1. monoclinic Li2ScMnSe4 (space group P2/m), sulfur-on-selenium substitution (next to 3 Li, 2 Mn and 1 Sc), 1 in 16: SevenNet-0 (machine-learned potential) ΔE_sub -0.21 eV